crystal  symmetry  case  functional  remark  result  lab value
La5Si3O  P63/mcm  F substituting for O, 1 in 4  r2SCAN  -  lattice constant a 8.957 Å; lattice constant c 6.729 Å; mean distance from the doped site to its 6 nearest neighbours 2.777 Å; change in volume per atom 0.319 %  -
Pt2NiAg  R-3m  -  PET-OMat-S (machine-learned potential)  -  lowest optical phonon at the zone centre (negative if imaginary) 50.45 cm⁻¹  -
Ni9LaMg2  R-3m  -  HSE06  -  density of states within about 0.4 eV of the Fermi level 0.274 states/eV per atom; spin polarisation near the Fermi level -10.05 %; largest spin moment on one atom 0.696 μB  -
ordered InP0.75As0.25  Pmm2  germanium dopant on an arsenic site, 1 of 4 replaced  PBEsol  -  substitution energy 1.25 eV  -
Co3Ni2AgAl15  Cm  -  r2SCAN  doubtful: it includes the strain energy of another functional's geometry  energy of mixing from CoNiAl5 and CoAgAl5 in the R3m structure 14.13 meV/atom  -
WP2  C2/m  Bi substituting for W, 1 in 12  r2SCAN+SOC  doubtful: it includes the strain energy of another functional's geometry  substitution energy 5.61 eV  -
CaLaRh4In2  P-6m2  (11-20) surface, 9.1 Å film  r2SCAN  -  mean distance to the nearest neighbour 2.691 Å; distance between the film's outermost nuclei 7.350 Å; shortest distance between two atoms 2.577 Å  -
GaCu4Pd7(10-10) slab  P-3m1  3.7-Å-thick slab  r2SCAN+rVV10  -  density of states within about 0.2 eV of the Fermi level 0.556 states/eV per atom  -
PuOI  P4/nmm  -  rev-vdW-DF2  -  net moment 1.67 μB per atom  -
ZrHfN  P3m1  fluorine dopant on a nitrogen site, 1 of 9 replaced  r2SCAN  -  lattice constant a 3.260 Å; lattice constant c 5.223 Å; mean distance from the doped site to its 6 nearest neighbours 2.412 Å; change in volume per atom 0.372 %  -
hexagonal SnTi3  -  -  HSE06  -  density of states within about 0.4 eV of the Fermi level 0.772 states/eV per atom  -
Zn5Sr2Ge3  Cmm2  lithium dopant on a zinc site (next to 1 Ge and 4 Zn), 1 of 15 replaced  HSE06  -  substitution energy 0.24 eV  -
PtIrCaSi2  P4/nmm  neutral vacancy on the calcium sublattice, 30-atom supercell, referenced to the pure elements  HSE06  doubtful: it includes the strain energy of another functional's geometry  defect formation energy 3.69 eV  -
Ta4SrO11  P6322  scandium dopant on a tantalum site (site 1 of 2), 1 of 8 replaced  LDA  doubtful: it includes the strain energy of another functional's geometry  substitution energy 4.38 eV  -
RbMgCrBr6  P312  (11-20) surface, 6.6 Å film  HISS  -  calculated band gap 2.86 eV  -
GaPdMg3  Pmmn  -  optB88-vdW  doubtful: it includes the strain energy of another functional's geometry  energy of formation -0.40 eV per atom  -
In2CuCo  P6/mmm  neutral copper-on-indium antisite (next to 6 Co), 36-atom supercell, referenced to the pure elements  r2SCAN  -  defect formation energy 1.45 eV  -
CuYSi(11-20) slab  P-6m2  12.2-Å-thick slab  HSE06  doubtful: it includes the strain energy of another functional's geometry  surface energy 1.58 J/m²  -
RbSb  P21/c  sulfur dopant on an antimony site (8-fold site), 1 of 16 replaced  LDA  doubtful: it includes the strain energy of another functional's geometry  substitution energy -0.45 eV  -
Hg2SnGeAs4  I-4  neutral Ge vacancy, 32-atom cell, from the pure elements  PBEsol  -  defect formation energy 1.64 eV  -
Pb2CGe  R3m  -  PBEsol  -  density of states within about 0.2 eV of the Fermi level 0.262 states/eV per atom; mean Fermi velocity 5.623 10⁵ m/s  -
Mg7ZnO8  R-3m  In substituting for Mg (site 2 of 4), 4.76% In  MS1  doubtful  net spin moment of the cell 0.360 μB; largest spin moment on one atom 0.137 μB  -
CuAu3(100) slab  I4/mmm  9.9-Å-thick slab  HSE06  -  calculated band gap 0.00 eV  bulk CuAu3 (ordered L1_2, Pm-3m): band gap = 0 eV (metallic, no gap)
Au3InSbBi  P21/m  -  rev-vdW-DF2  doubtful: it includes the strain energy of another functional's geometry  energy of formation -0.01 eV per atom  -